Computed values

When the tantalum diboride (10-11) (P6/mmm)/cuprous oxide (110) (Pn-3m) interface is calculated with r2SCAN+rVV10 (remark: this method failed a lab check: work of separation), the separation work is 1.82 J m-2. We ran r2SCAN+rVV10 on R-3m KErTe2(10-14) on I-42d CuGaSe2(110) and found that its separation work is 0.389 J m-2, its shortest interfacial contact distance is 2.59 Å and its interface dipole Δ is -0.392 eV. When the Ti5Si4(001) (P4_12_12)/barium trisulfide (001) (P-42_1m) interface is calculated with r2SCAN+rVV10 (remark: this method failed a lab check: work of separation), the separation work is 3.40 J m-2. We ran r2SCAN+rVV10 on the molybdenum phosphide (10-10) (P-6m2)/molybdenum(100) (Im-3m) interface and found that its separation work is 5.43 J m-2, its shortest interfacial contact distance is 2.42 Å and its contact potential difference is 1.51 eV. We ran r2SCAN+rVV10 on the ZrRu(110) (Pm-3m)/cadmium telluride (110) (F-43m) interface (remark: this method failed a lab check: work of separation) and found that its separation work is 1.86 J m-2. We ran r2SCAN+rVV10 on the Co2AlSi2(0001) (P-3m1)/LaZn5(10-10) (P6/mmm) interface and found that its separation work is 2.59 J m-2, its shortest interfacial contact distance is 2.33 Å and its contact potential difference is 1.03 eV. When Pt(001) on ZnTiO3(0001) (ilmenite structure) is calculated with r2SCAN+rVV10 (remark: this method failed a lab check: a work of adhesion's change between two substrates), the ideal work of separation (W_sep) is 1.24 J m-2, the interfacial work of adhesion (bounded above by 2γ of the metal) is 1.24 J m-2 and the wetting angle θ is 120 degrees. We ran r2SCAN+rVV10 on F-43m GaN(111)A on P63/mmc MoS2(0001) and found that its separation work is 0.605 J m-2, its shortest interfacial contact distance is 1.59 Å and its interface dipole Δ is -0.0328 eV. We ran r2SCAN+rVV10 on the CaMg2As2(0001) (P-3m1)/tungsten diselenide (0001) (P6_3/mmc) interface and found that its separation work is 0.383 J m-2, its shortest interfacial contact distance is 3.01 Å and its interface dipole Δ is -0.109 eV. We ran r2SCAN+rVV10 on the trinickel diselenide (10-11) (R32)/titanium nitride (100) (Fm-3m) interface and found that its separation work is 1.31 J m-2, its shortest interfacial contact distance is 1.96 Å and its contact potential difference is 1.82 eV. When the HgCdTe2(100) (P-4m2) [zincblende (110)]/silicon(110) (Fd-3m) interface is calculated with r2SCAN+rVV10, the separation work is 1.44 J m-2, the shortest interfacial contact distance is 2.43 Å and the interface dipole Δ is -0.432 eV. We ran r2SCAN+rVV10 on the calcium fluoride (110) (Fm-3m)/bismuth stannate (110) (Fd-3m) interface and found that its separation work is 0.818 J m-2, its shortest interfacial contact distance is 2.15 Å and its interface dipole Δ is -0.906 eV.